| Compound | Space group | System | Functional | Remark | E_vac − EF [eV] |
|---|---|---|---|---|---|
| V3P(100) slab | I-4 | 11.6 Å thick film | HSE12s | - | 3.3 |
| Hf4ZrC2N3(110) slab | I4mm | 9.1 Å thick film | HISS | - | 2.3 |
| ScSe | P-6m2 | (11-20) surface, 9.0 Å film | PBEsol | - | 3.3 |
| Mn3Ga4(10-11) slab | R-3m | 7.1 Å thick film | r2SCAN+rVV10 | - | 4.2 |
| Co2PdAl3(110) slab | P4/mmm | 5.9 Å thick film | PBEsol | - | 4.8 |
| Sc5PtIn4(101) slab | P4/mmm | 9.6 Å thick film | HSE12s | - | 3.5 |
| Zr2TaFe | - | thin (110)-oriented layer, thickness ≈ 9 Å, Ru substituted for the outermost Fe | BLYP | - | 3.1 |
| CeRh2Ge2(100) slab | I4/mmm | 4.1 Å thick film | EV93 | - | 3.6 |
| NiGe4(101) slab | P4/nbm | 5.7 Å thick film | HSE06 | - | 4.5 |
| Zr2WSi2(100) slab | P4/mbm | 13.3 Å thick film | PBEsol | - | 4.0 |
| CaLaPd4Ga2(11-20) slab | P-6m2 | 4.4 Å thick film | HSE06 | - | 3.3 |
| Fe2NiB | Pnma | (100) surface, 7.9 Å film | LDA | - | 4.2 |
| Fe5CoNi4 | - | thin (110)-oriented layer, t_film ≈ 8 Å, surface ∥ parent {310}_tet | r2SCAN | - | 4.1 |
| Ni2AgIn2(10-10) slab | P-3m1 | 11.2 Å thick film | HSE06 | - | 4.2 |
| Pt6Cu5Sb | - | (001) film, about 12 Å thick (on the ordered crystal's own axes), with Ag for the outermost Cu | PBEsol | - | 5.0 |
| TiNbMnRu(110) slab | P4mm | 10.7 Å thick film | HSE06 | - | 4.5 |
| PtIn2(101) slab | I4/mcm | 10.6 Å thick film | HSE06 | - | 4.3 |
| Rb2NaHgF6(100) slab | I4/m | 6.1 Å thick film | r2SCAN+SOC | - | 7.3 |
| YbNi2Ge2 | I4/mmm | (100) surface, 8.0 Å film | r2SCAN | - | 4.2 |
| Ti3Ni3GeSi2 | - | thin (10-10)-oriented layer, around 10 Å in thickness, indices relative to the ordered structure's axes | HSE06 | - | 3.6 |
| BaIn3Bi(100) slab | I4mm | 9.8 Å thick film | PBEsol | doubtful: the cells may differ in a second way, such as a distortion that only some of them made, so their differences needn't come from the stated change | 3.7 |
| HfTiZnGa | I-4m2 | (100) surface, 8.2 Å film | HSE06 | - | 4.0 |
| Hf2MoRu(110) slab | P4/mmm | 4.6 Å thick film | HSE06 | - | 3.9 |
| Y6BSe3S2(010) slab | C2/m | 5.9 Å thick film | MVS | doubtful | 2.5 |